With r2SCAN molecular dynamics, we obtain for one impact of a neutral 35 eV Ar atom on amorphous SiO$_2$ with 4.1 Si-CH$_3$ per nm² (impinging along the normal, lateral distances 0.98 Å to H raised 1.2 Å above the top and 1.54 Å to H raised 1.4 Å above the top, 0 K slab, depths referenced to the host's top atom (positive below, negative above)) (remark: the total energy wasn't well conserved; one trajectory, not a mean; a learned potential made the glass) an E$_{kin}$ of the slab at 36.3 fs of 11.52 eV, an E$_{kin}$ of the slab at 40.5 fs of 11.07 eV, an E$_{kin}$ of the slab at 91.6 fs of 11.54 eV, an E$_{kin}$ of the slab at 221.8 fs of 13.40 eV, an E$_{kin}$ of the slab at 327.3 fs of 10.84 eV and an E$_{kin}$ of the slab at 485.2 fs of 8.79 eV. With r2SCAN molecular dynamics, we obtain for one impact of a neutral 50 eV Ar atom on Br-terminated Si(100)-(2×1) (one Br per dimer atom) (off-normal angle 55°, line of incidence missing Br at 2.1 Å above the top by 1.80 Å and Br at 2.1 Å above the top by 1.84 Å, substrate at 0 K, z measured downward from the highest host atom, z < 0 above) (remark: one trajectory, not a mean) an E$_{kin}$ of the slab at 304.5 fs of 13.55 eV, an E$_{kin}$ of the slab at 345.1 fs of 13.00 eV and an E$_{kin}$ of the slab at 680.4 fs of 6.95 eV. With r2SCAN molecular dynamics, we obtain for one impact of a neutral 35 eV Ar atom on bare amorphous Al2O3 (incident along the normal, aimed at a point 0.1 Å from the middle of the widest gap between the top atoms, on a line that passes 0.60 Å from O 1.6 Å below the top and 1.78 Å from Al 1.7 Å below the top, slab at 0 K, depths below the host's highest atom, negative above it) (remark: one trajectory, not a mean; a learned potential made the glass) an E$_{kin}$ of the slab at 32.8 fs of 12.90 eV, an E$_{kin}$ of the slab at 45.5 fs of 12.71 eV, an E$_{kin}$ of the slab at 101.2 fs of 11.20 eV, an E$_{kin}$ of the slab at 148.7 fs of 11.50 eV, an E$_{kin}$ of the slab at 202.8 fs of 10.75 eV and an E$_{kin}$ of the slab at 237.3 fs of 8.86 eV. With r2SCAN molecular dynamics, we obtain for one impact of a neutral 5 eV O atom on rearranged configuration of F- and NH-bearing amorphous Si$_3$N$_4$ (impinging normally, impact parameters 1.77 Å (H, 0.7 Å above the top) and 1.30 Å (N, at the top), slab 0 K, depth below the host's uppermost atom, negative if above) (remark: the total energy wasn't well conserved; one trajectory, not a mean; a learned potential made the glass) an E$_{kin}$ of the slab at 1.2 fs of 0.00 eV, an E$_{kin}$ of the slab at 9.2 fs of 0.00 eV, an E$_{kin}$ of the slab at 17.2 fs of 0.01 eV, an E$_{kin}$ of the slab at 25.3 fs of 0.14 eV, an E$_{kin}$ of the slab at 33.5 fs of 0.57 eV and an E$_{kin}$ of the slab at 41.9 fs of 2.32 eV. Calculations on one impact of a neutral 8 eV He atom on pristine tungsten (100) surface (normally incident, aimed 1.29 Å from one top-layer W atom and 1.64 Å from another, substrate temperature 0 K, depths relative to the highest substrate atom, negative above it) with r2SCAN molecular dynamics (remark: one trajectory, not a mean) yield an E$_{kin}$ of the slab at 92.9 fs of 0.17 eV. Calculations on one impact of a neutral 35 eV Ar atom on fluorinated monoclinic HfO$_2$(-111) surface with 18.3 F atoms per nm² (impinging along the normal 0.1 Å from the top atom (F), path 0.08 Å from F raised 1.8 Å above the top and 0.69 Å from Hf at the top, 0 K substrate, depth positive below the host's top atom, negative above) with r2SCAN molecular dynamics (remark: the total energy wasn't well conserved; one trajectory, not a mean) yield an E$_{kin}$ of the slab at 1 fs of 0.00 eV, an E$_{kin}$ of the slab at 6 fs of 0.00 eV, an E$_{kin}$ of the slab at 11 fs of 0.06 eV, an E$_{kin}$ of the slab at 16.6 fs of 3.24 eV, an E$_{kin}$ of the slab at 19.4 fs of 8.29 eV and an E$_{kin}$ of the slab at 42.1 fs of 24.18 eV. With r2SCAN molecular dynamics, we obtain for one impact of a neutral 25 eV Xe atom on one-layer-thick 2D WSe$_2$ (incidence 0° from the normal, target 0.1 Å from the outermost W, straight path 1.84 Å and 1.87 Å from two Se atoms at the top, T$_{slab}$ = 0 K, depth counted down from the host's highest atom, negative above) (remark: one trajectory, not a mean) an E$_{kin}$ of the slab at 318.3 fs of 8.20 eV and an E$_{kin}$ of the slab at 360.3 fs of 6.38 eV.